First-principles data

Cd2STe (Pm, no. 6), silver-for-cadmium substitution (Ag_Cd) (site 4 of 6), 1 out of 12 by DFT-HSE06 (remark: doubtful) => net spin magnetisation per cell 0.000 Bohr magnetons, highest spin moment of any atom 0.000 Bohr magnetons